Computed values

| Crystal | Space group | Method | Result |
|---|---|---|---|
| Sn2AsTe | P-3m1 | r2SCAN+rVV10 | elastic constant C11 82.6 GPa; elastic constant C12 43.8 GPa; elastic constant C13 42.0 GPa; elastic constant C33 84.2 GPa; elastic constant C44 14.9 GPa; elastic constant C14 -3.7 GPa |
| Ca2Pd2Pt6P | Amm2 | r²SCAN | average atomic basin volume of calcium from Bader analysis 13.1 Å³; average atomic basin volume of palladium from Bader analysis 17.1 Å³; average atomic basin volume of platinum from Bader analysis 20.6 Å³; average atomic basin volume of phosphorus from Bader analysis 13.7 Å³ |
| LiV5Cl12 | C2/m | r2SCAN+U+rVV10 | average atomic basin volume of lithium from Bader analysis 3.5 Å³; average atomic basin volume of vanadium from Bader analysis 10.7 Å³; average atomic basin volume of chlorine from Bader analysis 27.2 Å³ |
| LaAg2In3 | Immm | r²SCAN | ρλ product along the least favorable axis 31.8 ×10⁻¹⁶ Ω m² |
| TaVPd4 | Pmmm | r²SCAN | magnitude of the V spin magnetic moment with spin-orbit coupling 1.71 μB |
| C18H12O14Yb2 | P-1 | r2SCAN+rVV10 | occupation n_5d per Yb atom 1.2; centre of gravity of the occupied Yb 5d states with respect to the top of the valence band -4.34 eV; occupation n_4f per Yb atom 13; centre of gravity of the occupied Yb 4f states with respect to the top of the valence band -1.49 eV; occupation n_1s per H atom 0.6; centre of gravity of the occupied H 1s states with respect to the top of the valence band -5.62 eV |
| CsRb2I3 | P-3m1 | r2SCAN shifted to the HSE06 gap+SOC | long-wavelength index of refraction 1.70; electronic dielectric constant 2.89; real refractive index (589 nm) 1.74; birefringence in the long-wavelength limit 0.002; birefringence Δn at 589 nm 0.002; Abbe no. 26 |
| Na2BaHgF8 | P2/m | r2SCAN shifted to the HSE06 gap | n (λ = 589 nm, E at 23° to a) 1.68; refractive index n along [010] at λ = 589 nm 2.25; refractive index (589 nm, 28° from c) 2.21 |
| HfTi2As | Cmcm | r²SCAN | net spin moment 0.0 μ_B/atom |
| KTl2CuCl5 | I4cm | r2SCAN+U+rVV10 | calculated direct band gap 0.21 eV; calculated SOC-corrected band gap 0.15 eV |
| CaNiCoO(PO4)2 | Pm | r2SCAN+U | occupation n_3d per Ni atom 8.1; centre of gravity of the occupied Ni 3d states with respect to the top of the valence band -2.84 eV; occupation n_3d per Co atom 6.8; centre of gravity of the occupied Co 3d states with respect to the top of the valence band -4.83 eV; occupation n_3p per P atom 1.0; centre of gravity of the occupied P 3p states with respect to the top of the valence band -5.38 eV |
| La2AcO4Br | P4/mmm | r²SCAN | electric field gradient (EFG) Vzz at lanthanum nuclei 22.1 ×10²¹ V/m²; asymmetry parameter of the electric field gradient at La 0.00; La NQCC (absolute value) 110 MHz; maximum lanthanum nuclear quadrupole resonance (NQR) frequency 23.6 MHz; electric field gradient (EFG) Vzz at actinium nuclei -14.1 ×10²¹ V/m²; asymmetry parameter of the electric field gradient at Ac 0.00 |